Calculations on trigonal Y2PdPt3Ga2 (P3m1) with DFT (r2SCAN) (remark: metallic, and in good metals electrons carry most of the heat) yield a Wiedemann–Franz electronic thermal conductivity at room temperature of 33 W/(m K), a ratio of bulk to shear moduli (K/G) of 2.99, a speed of longitudinal sound waves of 4.15 km/s, a transverse wave speed cT of 1.99 km/s, a mean sound speed of 2.24 km/s, a θ_Debye of 252 K and a theoretical minimum κL of 0.64 W/(m K). Calculations on MgHfRuPt (F-43m) with DFT (r2SCAN) (remark: metallic, and in good metals electrons carry most of the heat) yield a PBEsol Wiedemann-Franz electronic thermal conductivity κel at room temperature of 70 W/(m K), a ratio of bulk to shear moduli (K/G) of 1.97, a speed of longitudinal sound waves of 4.84 km/s, a transverse wave speed cT of 2.67 km/s, a mean sound speed of 2.97 km/s, a θ_Debye of 350 K and a theoretical minimum κL of 0.89 W/(m K). With DFT (r2SCAN), we obtain for trigonal Ni2PdSb6 (P-31m) (remark: metallic, and in good metals electrons carry most of the heat) a Wiedemann–Franz electronic thermal conductivity at room temperature of 36 W/(m K), a ratio of bulk to shear moduli (K/G) of 1.71, a speed of longitudinal sound waves of 4.54 km/s, a transverse wave speed cT of 2.60 km/s, a mean sound speed of 2.89 km/s, a θ_Debye of 307 K and a theoretical minimum κL of 0.69 W/(m K). With r2SCAN+rVV10, we obtain for tetragonal La5AsS4 (I4/mmm) (remark: metallic, and in good metals electrons carry most of the heat) a r²SCAN Wiedemann-Franz electronic thermal conductivity κel at room temperature of 34 W/(m K), a ratio of bulk to shear moduli (K/G) of 1.88, a speed of longitudinal sound waves of 5.00 km/s, a transverse wave speed cT of 2.79 km/s, a mean sound speed of 3.11 km/s, a θ_Debye of 312 K and a theoretical minimum κL of 0.67 W/(m K). With DFT (r2SCAN), we obtain for BaLaSi2 (Cmcm) (remark: metallic, and in good metals electrons carry most of the heat) a Wiedemann–Franz electronic thermal conductivity at room temperature of 12 W/(m K), a ratio of bulk to shear moduli (K/G) of 1.31, a speed of longitudinal sound waves of 4.35 km/s, a transverse wave speed cT of 2.67 km/s, a mean sound speed of 2.95 km/s, a θ_Debye of 284 K and a theoretical minimum κL of 0.56 W/(m K). With DFT (r2SCAN), we obtain for orthorhombic BaAg (Pnma) (remark: metallic, and in good metals electrons carry most of the heat) a Wiedemann–Franz electronic thermal conductivity at room temperature of 14 W/(m K), a ratio of bulk to shear moduli (K/G) of 2.08, a speed of longitudinal sound waves of 2.62 km/s, a transverse wave speed cT of 1.42 km/s, a mean sound speed of 1.58 km/s, a θ_Debye of 142 K and a theoretical minimum κL of 0.28 W/(m K). With DFT (r2SCAN), we obtain for BaMg6Al2 (P4/mmm) (remark: metallic, and in good metals electrons carry most of the heat) a Wiedemann–Franz electronic thermal conductivity at room temperature of 57 W/(m K), a ratio of bulk to shear moduli (K/G) of 1.51, a speed of longitudinal sound waves of 5.44 km/s, a transverse wave speed cT of 3.22 km/s, a mean sound speed of 3.57 km/s, a θ_Debye of 363 K and a theoretical minimum κL of 0.77 W/(m K). With DFT (r2SCAN), we obtain for D022 TaNi3 (remark: metallic, and in good metals electrons carry most of the heat) a Wiedemann–Franz electronic thermal conductivity at room temperature of 76 W/(m K), a ratio of bulk to shear moduli (K/G) of 2.33, a speed of longitudinal sound waves of 5.57 km/s, a transverse wave speed cT of 2.91 km/s, a mean sound speed of 3.25 km/s, a θ_Debye of 423 K and a theoretical minimum κL of 1.2 W/(m K). With DFT (r2SCAN), we obtain for L12 Pd3Au (Pm-3m) (remark: metallic, and in good metals electrons carry most of the heat) a Wiedemann–Franz electronic thermal conductivity at room temperature of 110 W/(m K), a ratio of bulk to shear moduli (K/G) of 3.64, a speed of longitudinal sound waves of 4.15 km/s, a transverse wave speed cT of 1.86 km/s, a mean sound speed of 2.10 km/s, a θ_Debye of 250 K and a theoretical minimum κL of 0.70 W/(m K). Calculations on monoclinic Ta2Al3 (C2/m) with DFT (r2SCAN) (remark: metallic, and in good metals electrons carry most of the heat) yield a Wiedemann–Franz electronic thermal conductivity at room temperature of 29 W/(m K), a ratio of bulk to shear moduli (K/G) of 1.61, a speed of longitudinal sound waves of 5.56 km/s, a transverse wave speed cT of 3.24 km/s, a mean sound speed of 3.59 km/s, a θ_Debye of 421 K and a theoretical minimum κL of 1.0 W/(m K). With DFT (r2SCAN), we obtain for tetragonal LaPtAlSi2 (I4mm) (remark: metallic, and in good metals electrons carry most of the heat) a Wiedemann–Franz electronic thermal conductivity at room temperature of 25 W/(m K), a ratio of bulk to shear moduli (K/G) of 2.08, a speed of longitudinal sound waves of 5.09 km/s, a transverse wave speed cT of 2.76 km/s, a mean sound speed of 3.08 km/s, a θ_Debye of 343 K and a theoretical minimum κL of 0.83 W/(m K). Calculations on orthorhombic NbGe2 (Fddd) with DFT (r2SCAN) (remark: metallic, and in good metals electrons carry most of the heat) yield a Wiedemann–Franz electronic thermal conductivity at room temperature of 17 W/(m K), a ratio of bulk to shear moduli (K/G) of 1.50, a speed of longitudinal sound waves of 5.88 km/s, a transverse wave speed cT of 3.49 km/s, a mean sound speed of 3.87 km/s, a θ_Debye of 454 K and a theoretical minimum κL of 1.1 W/(m K).